First-principles data

Crystal & Symmetry & Case & Theory & Remark & log₁₀(N_vac/N_host) for a trapped P fraction of 0.5 at T = 100 °C & log₁₀(N_vac/N_host) for a trapped P fraction of 0.5 at T = 400 °C & log₁₀(N_vac/N_host) for a trapped P fraction of 0.5 at T = 800 °C \\
\hline
AlMo3 & Pm-3n & V_Al–P complex & r2SCAN meta-GGA & not checked against measurements & -107.6 & -59.7 & -37.5 \\
Al & Fm-3m & P trapped at a vacancy & RPBE on rescaled r²SCAN geometries & not checked against measurements & -31.0 & -17.6 & -11.4 \\
RhSi & Pnma & V_Rh–P complex & r2SCAN meta-GGA & not checked against measurements; the lowest interstitial has a host atom off its site, which may take a high barrier to reach; in the undisturbed crystal it would dissolve less, bind to vacancies more strongly and perhaps move faster & -31.8 & -17.7 & -11.1 \\